## CrTi₅ZrN₇ (I4mm), sheared by +1.2% between the [001] and [100] axes
GGA-PBEsol results
calculated band gap: 0.00 eV

## ordered Mg₀.₅Zn₀.₅Si₀.₅Ge₀.₅O₃ (R3)
GGA-PBE results
electron effective mass m*: 0.32 m_e

## tetragonal MoO₂
GGA-PBE results
remark: doubtful
largest on-site spin moment: 1.810 μB

## TiSi2O6 (C2), +1% biaxial strain in the (100) plane
r²SCAN results
calculated minimum direct energy gap: 4.784 eV

## LuOs2Si2 (I4/mmm), on the lattice of LaOs2Si2
LDA results
average DOS within approximately ±0.2 eV of the Fermi level: 0.637 states/eV per atom

## Zn2SnGeO6 (R3)
MACE-MPA-0 (machine-learned potential) results
remark: without LO-TO splitting
maximum zone-center phonon frequency (no LO-TO splitting): 607 cm⁻¹

## FePtPd2 (Fm-3m)
GGA-PBEsol results
calculated band gap: 0.00 eV

## zinc-blende GaN, +3% equibiaxial strain in (110)
r2SCAN+D4 results
electron effective mass m*: 0.15 m_e
experimental value: unstrained GaN (zincblende, F-43m): electron mass = 0.15 m_e

## WMoS3Se (P3m1), -1% biaxial strain in the (0001) plane
MACE-MPA-0+D3(BJ) (machine-learned potential) results
V/N: 18.2 Å^3/atom

## PbSnCl₄ (R3̄m), -1.2% equibiaxial strain in (112̄0)
GGA-PBE results
energy relative to the unstrained structure: 1.250 meV per atom
average in-plane normal stress (+ tensile, − compressive): -0.585 GPa

## MoCu (P6̄m2)
MACE-MPA-0 (machine-learned potential) results
ΔEf: 0.36 eV per atom

## Pb₃Ta₂O₈ (C2)
r²SCAN results
ρ: 9.250 g/cc
mean nearest-neighbor separation: 1.991 Å
cell length a: 9.898 Å
b lattice parameter: 5.951 Å
unit-cell edge length c: 7.767 Å
lattice angle β of the conventional cell: 119.3 deg

## cubic SrHfO₃, pressure: 6 GPa
BLYP results
remark: doubtful
orientationally averaged effective hole mass (harmonic average): 1.308 m_e

## La₂ScInO₆ (P2₁/c), sheared by +3.38% between the [010] and [001] axes
MACE-MPA-0+D3(BJ) (machine-learned potential) results
energy relative to the unstrained structure: 3.457 meV per atom
shearing stress: 2.385 GPa

## NaAlTe2 (I4/mcm), -0.5% biaxial strain in the (001) plane
GGA-PBEsol results
V/N: 27.7 Å^3/atom

## W₃Ag (P2/m), under uniaxial strain of -1% in the [010] direction
r²SCAN results
calculated band gap: 0.00 eV